Relaxed structures from a DFT study of a free-standing (110) film of 6 cation layers cut from rutile (P42/mnm) TiO2; 2×1 cell, bare, doped with 2 La for Ti and 1 O vacancy per 38 Å² cell

They can include metastable forms, forms that only their symmetry keeps from distorting, and reference structures, such as a clean host or a free molecule. Many lattices were held, and may come from another functional. Learned potentials proposed many of the starting structures, and made any amorphous part.

A film (2 La, 47 O and 22 Ti atoms), relaxed in r2SCAN+rVV10:
71
Lattice="5.9013 0 0 0 6.4826 0 0 0 34.1" pbc="T T F"
O 0.003 3.681 7.011
O 2.953 3.681 7.01
Ti 1.478 3.683 8.069
Ti 4.428 3.683 8.069
O 1.477 1.662 8.179
O 4.429 1.662 8.179
O 1.477 5.704 8.173
O 4.429 5.704 8.173
Ti 0.003 0.441 8.514
Ti 2.953 0.441 8.518
O 0.003 3.683 9.558
O 2.953 3.683 9.559
O 0.003 0.433 10.307
O 2.954 0.433 10.307
Ti 0.003 3.669 11.378
Ti 2.953 3.669 11.382
O 1.479 2.39 11.55
O 4.43 2.39 11.549
O 1.478 4.962 11.56
O 4.429 4.962 11.559
Ti 1.474 0.424 11.71
Ti 4.435 0.424 11.709
O 0.003 0.438 12.861
O 2.955 0.441 12.865
O 0.003 3.667 13.546
O 2.955 3.668 13.55
Ti 1.468 3.672 14.736
Ti 4.43 3.672 14.729
O 1.484 5.655 14.832
O 4.426 5.655 14.834
Ti 2.954 0.431 14.944
O 1.48 1.691 14.855
O 4.429 1.692 14.856
Ti 0.003 0.426 15.013
O 0.009 3.695 16.089
O 2.955 3.678 16.091
O 0.005 0.4 16.86
O 2.956 0.404 16.854
O 4.444 2.381 18.037
Ti 2.961 3.659 17.959
Ti 5.898 3.659 17.996
O 1.471 2.384 18.054
O 1.494 4.933 18.129
O 4.42 4.936 18.112
Ti 1.517 0.424 18.187
Ti 4.387 0.426 18.2
O 0.008 0.432 19.433
O 2.95 0.484 19.391
O 2.988 3.506 20.022
O 5.886 3.605 20.014
Ti 1.466 3.587 21.082
Ti 5.868 0.169 21.332
O 4.372 5.589 21.327
Ti 4.318 3.598 21.443
O 1.511 5.587 21.384
O 4.497 1.629 21.601
O 1.373 1.651 21.666
Ti 2.969 0.433 21.797
O 2.904 3.699 22.512
O 0.065 3.705 22.555
O 5.881 0.185 23.447
O 2.986 0.16 23.504
Ti 0.256 2.024 23.528
La 1.48 4.867 24.272
O 4.619 2.513 24.516
O 1.432 2.414 24.698
La 4.302 0.389 25.673
O 3.101 4.837 25.932
Ti 4.462 3.603 26.016
O 5.723 4.955 25.963
O 4.367 2.205 27.09

A film (2 La, 47 O and 22 Ti atoms), relaxed in r2SCAN+rVV10:
71
Lattice="5.9013 0 0 0 6.4826 0 0 0 32.8" pbc="T T F"
O 2.948 3.283 7.017
O 5.899 3.283 7.017
Ti 1.473 3.282 8.076
Ti 4.423 3.282 8.076
O 1.473 1.261 8.183
O 4.423 1.261 8.183
O 1.473 5.302 8.185
O 4.423 5.302 8.185
Ti 2.948 0.041 8.522
Ti 5.899 0.041 8.524
O 2.949 3.281 9.566
O 5.899 3.281 9.564
O 2.949 0.043 10.313
O 5.899 0.043 10.313
Ti 2.949 3.284 11.388
Ti 5.9 3.283 11.384
O 1.474 1.999 11.563
O 4.425 1.999 11.564
O 1.473 4.569 11.559
O 4.425 4.569 11.56
Ti 1.476 0.042 11.714
Ti 4.421 0.042 11.715
O 2.948 0.04 12.862
O 5.9 0.04 12.866
O 0 3.289 13.562
O 2.949 3.291 13.562
Ti 1.472 3.288 14.745
Ti 4.429 3.288 14.743
O 1.471 1.308 14.837
O 4.427 1.308 14.835
O 4.427 5.267 14.848
O 1.472 5.266 14.85
Ti 2.95 0.048 14.996
Ti 5.9 0.047 14.958
O 2.951 3.273 16.107
O 5.898 3.287 16.12
O 2.95 0.061 16.841
O 5.896 0.067 16.843
Ti 0.007 3.3 18.011
Ti 2.948 3.293 17.976
O 1.463 2.026 18.118
O 4.436 2.029 18.137
O 1.484 4.567 18.077
O 4.413 4.565 18.095
Ti 1.442 0.05 18.186
Ti 4.449 0.05 18.193
O 2.946 0.078 19.379
O 5.899 6.469 19.369
O 2.919 3.324 20.059
O 0.031 3.385 20.139
Ti 4.335 3.254 21.141
Ti 2.883 0.22 21.34
O 4.493 1.341 21.272
O 1.374 1.362 21.346
O 1.549 5.321 21.446
Ti 1.426 3.345 21.462
O 4.336 5.258 21.512
Ti 5.873 0.013 21.653
O 3.015 3.135 22.616
O 0.171 3.497 22.838
O 2.953 0.425 23.233
O 5.757 6.452 23.418
La 3.851 4.85 24.007
Ti 3.409 1.491 24.642
Ti 0.656 3.519 24.73
O 5.009 2.277 24.828
O 1.768 4.94 24.826
O 1.83 2.205 25.39
La 0.399 0.192 25.657
O 3.812 0.192 25.753
O 5.458 4.524 25.783

A film (2 La, 47 O and 22 Ti atoms), relaxed in r2SCAN+rVV10:
71
Lattice="5.9013 0 0 0 6.4826 0 0 0 33.3" pbc="T T F"
O 2.901 3.281 6.995
O 5.852 3.281 6.994
Ti 1.425 3.282 8.053
Ti 4.376 3.282 8.053
O 1.425 1.262 8.169
O 4.376 1.262 8.169
O 1.426 5.302 8.168
O 4.376 5.302 8.168
Ti 2.901 0.04 8.511
Ti 5.852 0.04 8.511
O 2.902 3.283 9.543
O 5.852 3.283 9.543
O 2.902 0.04 10.3
O 5.852 0.04 10.3
Ti 2.902 3.282 11.36
Ti 5.852 3.282 11.361
O 1.427 1.998 11.543
O 4.377 1.998 11.544
O 1.426 4.566 11.545
O 4.377 4.566 11.546
Ti 1.427 0.041 11.707
Ti 4.379 0.041 11.709
O 2.902 0.043 12.857
O 5.854 0.043 12.856
O 2.903 3.279 13.54
O 5.857 3.279 13.541
Ti 1.428 3.281 14.712
Ti 4.377 3.281 14.712
O 1.43 1.303 14.848
O 4.38 1.303 14.84
O 1.431 5.26 14.839
O 4.38 5.259 14.831
Ti 2.905 0.038 14.99
Ti 5.854 0.039 14.996
O 2.912 3.287 16.085
O 5.854 3.286 16.085
O 2.917 0.027 16.853
O 5.845 0.029 16.852
Ti 5.861 3.274 17.942
Ti 2.91 3.275 17.95
O 1.433 2.007 18.061
O 4.386 2.007 18.09
O 1.432 4.544 18.093
O 4.386 4.543 18.119
Ti 1.434 0.036 18.207
Ti 4.377 0.035 18.235
O 5.872 0.049 19.404
O 2.887 0.054 19.406
O 2.888 3.237 20.049
O 0.005 3.23 20.065
Ti 1.509 3.321 21.188
O 4.368 1.269 21.345
Ti 4.489 3.181 21.287
O 4.356 5.21 21.342
O 1.449 5.229 21.387
Ti 5.831 6.431 21.537
O 1.43 1.315 21.605
Ti 2.938 6.472 21.591
O 2.924 3.263 22.622
O 5.703 3.292 22.688
O 5.731 0.017 23.331
O 3.02 6.462 23.441
La 1.262 1.712 24.114
Ti 3.941 3.627 24.204
O 4.465 2.06 24.708
Ti 4.376 0.159 24.98
O 2.328 3.652 25.15
O 4.95 4.79 25.242
O 0.088 0.567 25.954
O 2.937 0.142 26.075
La 1.196 5.201 26.306

A film (2 La, 47 O and 22 Ti atoms), relaxed in r2SCAN+rVV10:
71
Lattice="5.9013 0 0 0 6.4826 0 0 0 33.2" pbc="T T F"
O 2.881 3.146 6.983
O 5.831 3.146 6.982
Ti 1.405 3.142 8.042
Ti 4.357 3.142 8.042
O 1.406 1.122 8.129
O 4.355 1.122 8.13
O 1.406 5.165 8.138
O 4.355 5.165 8.138
Ti 2.88 6.385 8.464
Ti 5.831 6.385 8.47
O 2.881 3.143 9.53
O 5.832 3.144 9.53
O 2.88 6.398 10.259
O 5.831 6.397 10.259
Ti 2.881 3.159 11.357
Ti 5.832 3.16 11.36
O 1.405 1.866 11.522
O 4.356 1.866 11.521
O 1.405 4.442 11.51
O 4.356 4.442 11.509
Ti 4.347 6.403 11.649
Ti 1.414 6.403 11.65
O 2.881 6.391 12.804
O 5.83 6.392 12.808
O 2.881 3.166 13.512
O 5.831 3.168 13.515
Ti 1.408 3.163 14.714
Ti 4.351 3.163 14.715
O 1.402 1.179 14.773
O 4.358 1.179 14.775
O 1.399 5.146 14.797
O 4.362 5.146 14.797
Ti 5.832 6.406 14.837
Ti 2.881 6.407 14.94
O 5.831 3.143 16.065
O 2.879 3.159 16.059
O 2.879 6.429 16.786
O 5.832 6.437 16.775
Ti 2.882 3.188 17.996
Ti 5.831 3.181 17.97
O 1.396 4.454 18.007
O 4.364 4.453 18.006
O 1.418 1.898 18.078
O 4.343 1.9 18.074
Ti 1.344 6.422 18.087
Ti 4.418 6.422 18.085
O 2.885 6.351 19.333
O 5.828 6.401 19.294
O 5.832 3.233 20.01
O 2.881 3.306 20.011
Ti 2.876 6.412 21.137
Ti 1.396 3.255 21.236
O 1.458 1.228 21.343
O 4.321 1.223 21.311
Ti 4.384 3.215 21.332
O 1.396 5.223 21.483
O 4.337 5.225 21.595
Ti 5.832 0.118 21.747
O 2.895 3.056 22.52
O 5.834 3.186 22.54
O 5.818 0.229 23.505
O 2.207 4.737 24.175
O 3.084 0.992 24.35
Ti 2.609 2.813 24.41
La 5.677 4.571 24.571
Ti 2.546 6.032 25.343
O 1.064 2.715 25.36
O 4.026 3.145 25.452
La 5.271 1.217 25.795
O 4.083 5.774 26.215
O 0.985 6.085 26.218

A film (2 La, 47 O and 22 Ti atoms), relaxed in r2SCAN+rVV10:
71
Lattice="5.9013 0 0 0 6.4826 0 0 0 34" pbc="T T F"
O 2.704 3.106 6.977
O 5.655 3.106 6.981
Ti 1.232 3.11 8.039
Ti 4.177 3.11 8.038
O 1.228 1.088 8.144
O 4.179 1.088 8.142
O 1.228 5.131 8.133
O 4.179 5.131 8.132
Ti 2.704 6.35 8.476
Ti 5.654 6.35 8.474
O 2.704 3.11 9.531
O 5.653 3.11 9.522
O 2.705 6.336 10.267
O 5.65 6.336 10.266
Ti 5.652 3.093 11.335
Ti 2.706 3.093 11.367
O 1.224 1.81 11.508
O 4.182 1.81 11.513
O 1.224 4.384 11.525
O 4.181 4.383 11.53
Ti 1.225 6.333 11.659
Ti 4.179 6.333 11.671
O 2.698 6.345 12.817
O 5.656 6.345 12.822
O 2.696 3.076 13.515
O 5.664 3.076 13.514
Ti 1.273 3.083 14.628
O 1.227 1.105 14.833
O 4.176 1.102 14.816
Ti 4.321 3.084 14.811
O 1.228 5.064 14.796
O 4.176 5.066 14.777
Ti 2.698 6.322 14.907
Ti 5.636 6.319 14.93
O 2.69 3.106 16.073
O 5.606 3.1 16.108
O 2.718 6.291 16.791
O 5.614 6.282 16.808
Ti 2.689 3.075 17.834
Ti 1.229 6.419 17.987
O 1.223 1.82 18.105
O 4.119 1.803 18.177
O 4.124 4.313 18.182
Ti 5.595 3.056 18.312
O 1.256 4.299 18.294
Ti 4.173 6.3 18.306
O 2.631 6.278 19.306
O 5.713 6.284 19.329
O 5.585 3.106 20.162
La 1.249 4.914 20.836
O 2.745 3.033 20.911
Ti 4.328 3.169 21.658
O 4.905 4.974 21.852
O 4.944 1.426 22.102
O 2.594 6.332 22.053
Ti 4.276 6.384 22.855
La 1.463 1.61 22.983
O 3.37 3.321 23.476
O 0.395 3.616 23.535
O 5.875 0.111 24.172
O 3.248 0.306 24.434
Ti 3.346 3.414 25.237
Ti 0.347 3.671 25.267
O 1.766 2.203 25.44
O 4.836 2.291 25.674
O 1.906 4.703 25.718
O 4.697 4.735 25.657
Ti 4.891 0.317 25.823
Ti 2.014 0.174 25.973
O 0.421 0.25 26.888
O 3.385 0.299 27.023

A film (2 La, 47 O and 22 Ti atoms), relaxed in r2SCAN+rVV10:
71
Lattice="5.9013 0 0 0 6.4826 0 0 0 34.1" pbc="T T F"
O 2.076 3.062 7.029
O 5.026 3.062 7.024
Ti 0.598 3.06 8.086
Ti 3.554 3.06 8.085
O 0.601 1.041 8.184
O 3.551 1.041 8.184
O 0.6 5.084 8.185
O 3.551 5.084 8.184
Ti 2.076 6.303 8.52
Ti 5.026 6.303 8.523
O 2.075 3.068 9.569
O 5.026 3.067 9.579
O 2.077 6.309 10.313
O 5.025 6.309 10.313
Ti 2.077 3.072 11.383
Ti 5.023 3.071 11.414
O 0.604 1.784 11.562
O 3.547 1.785 11.564
O 0.603 4.359 11.568
O 3.547 4.358 11.569
Ti 0.602 6.315 11.708
Ti 3.549 6.315 11.715
O 2.076 6.319 12.869
O 5.028 6.319 12.864
O 2.067 3.058 13.561
O 5.031 3.058 13.561
Ti 0.554 3.064 14.669
O 0.602 5.044 14.829
O 3.554 5.048 14.841
O 0.602 1.086 14.864
O 3.554 1.082 14.876
Ti 3.408 3.066 14.862
Ti 2.083 6.299 14.98
Ti 5.044 6.303 14.953
O 5.038 3.085 16.117
O 2.122 3.079 16.157
O 5.072 6.269 16.836
O 2.073 6.263 16.858
Ti 5.071 3.052 17.878
Ti 3.597 6.397 18.039
O 0.594 1.782 18.214
O 3.599 1.796 18.162
O 0.598 4.29 18.219
O 3.633 4.277 18.347
Ti 2.073 3.037 18.357
Ti 0.644 6.279 18.351
O 2.176 6.257 19.378
O 5.003 6.257 19.352
O 2.058 3.086 20.206
La 3.631 4.889 20.886
O 5.125 3.008 20.966
Ti 0.811 3.144 21.707
O 1.392 4.947 21.906
O 4.983 6.307 22.102
O 1.432 1.403 22.151
Ti 0.762 6.361 22.905
La 3.852 1.586 23.037
O 5.763 3.296 23.528
O 2.791 3.594 23.589
O 2.364 0.089 24.221
O 5.64 0.283 24.485
Ti 5.74 3.392 25.289
Ti 2.742 3.649 25.32
O 4.161 2.18 25.494
O 1.329 2.269 25.726
O 1.19 4.713 25.709
O 4.301 4.681 25.771
Ti 1.385 0.295 25.874
Ti 4.41 0.152 26.026
O 2.815 0.227 26.939
O 5.781 0.276 27.076

A film (2 La, 47 O and 22 Ti atoms), relaxed in r2SCAN+rVV10:
71
Lattice="5.9013 0 0 0 6.4826 0 0 0 33.8" pbc="T T F"
O 2.197 3.057 7.014
O 5.148 3.057 7.015
Ti 0.723 3.054 8.073
Ti 3.672 3.054 8.073
O 0.722 1.035 8.167
O 3.673 1.035 8.166
O 0.722 5.076 8.172
O 3.673 5.076 8.171
Ti 2.197 6.297 8.505
Ti 5.147 6.297 8.504
O 2.197 3.059 9.566
O 5.147 3.059 9.561
O 2.197 6.307 10.294
O 5.146 6.306 10.294
Ti 2.195 3.07 11.391
Ti 5.146 3.07 11.38
O 0.719 1.784 11.557
O 3.671 1.783 11.559
O 0.719 4.351 11.555
O 3.671 4.352 11.557
Ti 0.72 6.314 11.694
Ti 3.673 6.314 11.697
O 2.194 6.312 12.84
O 5.148 6.314 12.841
O 2.191 3.063 13.583
O 5.145 3.065 13.572
O 0.719 1.092 14.844
O 3.667 1.092 14.825
Ti 0.708 3.071 14.762
Ti 3.687 3.071 14.757
O 0.716 5.047 14.821
O 3.671 5.045 14.804
Ti 2.199 6.306 14.938
Ti 5.138 6.309 14.956
O 2.188 3.097 16.149
O 5.137 3.071 16.145
O 2.226 6.286 16.791
O 5.118 6.288 16.806
Ti 2.202 3.094 17.991
Ti 0.737 6.418 18.008
O 0.733 1.811 18.095
O 3.632 1.785 18.134
Ti 5.11 3.034 18.088
O 3.669 4.323 18.14
O 0.701 4.315 18.243
Ti 3.671 6.302 18.301
O 2.135 6.241 19.286
O 5.22 6.313 19.329
O 5.062 3.02 20.123
O 2.218 3.092 20.281
La 0.582 4.824 20.781
Ti 3.653 3.181 21.325
O 4.089 5.007 21.592
O 4.087 1.422 21.933
O 1.781 6.372 21.889
La 0.58 1.588 22.728
Ti 3.471 6.379 22.659
O 2.43 3.377 23.113
O 5.43 3.636 23.245
O 5.07 0.111 23.964
O 2.418 0.336 24.226
Ti 2.464 3.45 24.89
Ti 5.374 3.709 24.98
O 0.903 2.237 25.157
O 3.961 2.322 25.361
O 1.041 4.73 25.428
O 3.818 4.759 25.354
Ti 4.017 0.363 25.597
Ti 1.146 0.201 25.724
O 5.462 0.286 26.653
O 2.519 0.319 26.786

A film (2 La, 47 O and 22 Ti atoms), relaxed in r2SCAN+rVV10:
71
Lattice="5.9013 0 0 0 6.4826 0 0 0 34.2" pbc="T T F"
O 0.591 2.739 7.012
O 3.546 2.737 7.013
Ti 2.065 2.739 8.069
Ti 5.015 2.739 8.07
O 2.079 0.722 8.173
O 5.008 0.722 8.179
O 2.061 4.759 8.165
O 5.026 4.759 8.171
Ti 0.59 5.994 8.508
Ti 3.543 5.964 8.511
O 0.612 2.715 9.563
O 3.541 2.781 9.569
O 0.588 6.006 10.29
O 3.537 5.952 10.299
Ti 0.582 2.734 11.381
Ti 3.574 2.805 11.388
O 5.066 4.034 11.492
O 4.989 1.444 11.56
O 2.107 1.476 11.571
Ti 2.058 6.111 11.63
O 2.044 3.999 11.681
Ti 4.999 5.995 11.794
O 0.613 5.918 12.836
O 3.484 5.924 12.863
O 0.535 2.591 13.534
O 3.772 2.997 13.527
La 1.992 4.299 14.347
Ti 5.072 2.602 14.654
O 4.546 0.918 15.381
O 1.164 6.387 15.538
O 5.748 4.028 15.739
O 2.521 2.476 15.994
Ti 2.684 0.67 16.171
O 3.516 5.311 16.18
Ti 5.327 5.89 16.244
O 5.484 0.192 17.885
O 2.552 0.495 18.009
La 2.589 3.62 18.062
O 0.909 2.284 19.125
O 4.221 2.293 19.117
O 0.941 4.895 19.129
O 4.183 4.903 19.202
Ti 1.065 0.388 19.369
Ti 4.053 0.373 19.406
Ti 5.524 3.616 19.571
O 2.547 0.349 20.56
O 5.515 0.379 20.595
O 2.555 3.584 21.441
O 5.515 3.587 21.419
O 4.032 1.631 22.646
Ti 1.14 3.586 22.569
Ti 3.979 3.587 22.558
O 1.08 5.551 22.648
O 4.036 5.551 22.642
O 1.083 1.631 22.654
Ti 2.556 0.344 22.804
Ti 5.508 0.35 22.809
O 2.561 3.596 23.961
O 5.506 3.592 23.959
O 2.558 0.35 24.631
O 5.505 0.354 24.639
Ti 5.507 3.597 25.729
Ti 2.557 3.6 25.767
Ti 1.079 0.358 26.13
Ti 4.031 0.358 26.13
O 1.087 2.377 26.068
O 4.026 2.377 26.071
O 1.086 4.819 26.069
O 4.027 4.819 26.071
O 2.555 0.357 27.187
O 5.506 0.357 27.188

A film (2 La, 47 O and 22 Ti atoms), relaxed in r2SCAN+rVV10:
71
Lattice="5.9013 0 0 0 6.4826 0 0 0 34.1" pbc="T T F"
O 0.579 2.967 6.984
O 3.532 2.965 6.992
Ti 2.05 2.965 8.044
Ti 5.008 2.965 8.044
O 2.058 0.948 8.134
O 5.001 0.948 8.131
O 2.049 4.984 8.134
O 5.01 4.984 8.132
Ti 0.575 6.214 8.468
Ti 3.53 6.2 8.465
O 0.59 2.952 9.544
O 3.531 2.986 9.548
O 3.533 6.199 10.248
O 0.566 6.226 10.252
Ti 0.581 2.98 11.373
Ti 3.55 3.015 11.357
O 2.082 1.699 11.541
O 5.027 4.253 11.497
O 4.989 1.68 11.576
O 2.05 4.235 11.621
Ti 2.049 6.317 11.597
Ti 4.997 6.222 11.741
O 0.605 6.131 12.811
O 3.48 6.15 12.787
O 0.589 2.915 13.511
O 3.652 3.168 13.598
La 2.026 4.68 14.47
Ti 5.098 2.983 14.578
O 1.116 0.399 15.467
O 3.612 6.163 15.494
O 5.622 4.487 15.602
O 4.689 1.814 16.021
Ti 5.343 6.396 16.068
Ti 2.611 1.166 16.33
O 2.102 2.887 16.419
O 2.515 0.223 17.903
O 5.502 6.382 17.87
La 5.592 3.371 17.952
O 3.943 2.021 19.015
O 3.888 4.636 19.035
O 1.191 2.029 19.147
O 1.281 4.645 19.104
Ti 4.02 0.05 19.329
Ti 1.133 0.064 19.345
Ti 2.594 3.278 19.433
O 2.582 0.079 20.541
O 5.501 0.088 20.48
O 2.596 3.318 21.298
O 5.526 3.337 21.344
Ti 1.058 3.325 22.445
Ti 4.11 3.326 22.468
O 1.105 1.368 22.558
O 4.054 1.368 22.571
O 1.107 5.288 22.561
O 4.054 5.288 22.574
Ti 2.579 0.084 22.745
Ti 5.529 0.087 22.732
O 2.577 3.331 23.858
O 5.541 3.327 23.862
O 2.578 0.093 24.567
O 5.534 0.093 24.555
Ti 2.582 3.337 25.63
Ti 5.535 3.336 25.665
O 1.103 2.114 25.982
O 4.062 2.114 25.978
O 1.103 4.558 25.978
O 4.063 4.558 25.973
Ti 1.109 0.096 26.058
Ti 4.058 0.096 26.057
O 2.583 0.093 27.116
O 5.532 0.093 27.114

A film (2 La, 47 O and 22 Ti atoms), relaxed in r2SCAN+rVV10:
71
Lattice="5.9013 0 0 0 6.4826 0 0 0 34" pbc="T T F"
O 0.403 2.737 6.991
O 3.347 2.739 6.988
Ti 1.875 2.735 8.047
Ti 4.822 2.735 8.046
O 4.827 0.718 8.143
O 4.822 4.756 8.147
O 1.872 0.719 8.152
O 1.876 4.755 8.157
Ti 0.398 5.974 8.487
Ti 3.347 5.98 8.488
O 3.368 2.731 9.547
O 0.39 2.751 9.542
O 0.389 5.985 10.273
O 3.348 5.994 10.274
Ti 0.426 2.782 11.354
Ti 3.331 2.767 11.374
O 1.862 1.448 11.542
O 1.888 4.04 11.459
O 4.841 1.484 11.577
Ti 4.813 6.117 11.615
O 4.82 4.006 11.658
Ti 1.858 5.999 11.774
O 0.346 5.9 12.828
O 3.37 5.928 12.833
O 3.23 2.764 13.503
O 0.613 2.897 13.497
La 4.832 4.278 14.309
Ti 1.895 2.722 14.706
O 1.351 0.895 15.254
O 4.592 6.356 15.363
O 2.54 4.608 15.526
Ti 2.817 6.458 15.912
O 3.644 2.023 16.109
O 0.359 3.032 16.179
Ti 5.442 1.352 16.261
O 2.707 6.459 17.749
O 5.7 0.361 17.766
La 2.674 3.58 17.876
O 4.315 2.176 18.923
O 1.143 2.184 19
O 1.042 4.802 19.046
O 4.376 4.79 18.971
Ti 1.218 0.211 19.212
Ti 4.219 0.201 19.225
Ti 5.659 3.414 19.37
O 2.728 0.252 20.366
O 5.658 0.252 20.425
O 5.651 3.44 21.225
O 2.714 3.473 21.255
Ti 1.287 3.482 22.364
Ti 4.13 3.481 22.379
O 1.236 1.509 22.473
O 4.184 1.508 22.481
O 1.232 5.43 22.451
O 4.188 5.43 22.459
Ti 2.711 0.238 22.63
Ti 5.662 0.236 22.634
O 2.704 3.473 23.774
O 5.663 3.475 23.769
O 2.708 0.213 24.452
O 5.662 0.216 24.462
Ti 5.66 3.459 25.54
Ti 2.708 3.458 25.578
O 1.238 2.236 25.88
O 4.179 2.236 25.877
O 1.238 4.679 25.892
O 4.179 4.679 25.889
Ti 1.232 0.215 25.954
Ti 4.185 0.215 25.953
O 2.709 0.22 27.009
O 5.659 0.22 27.012
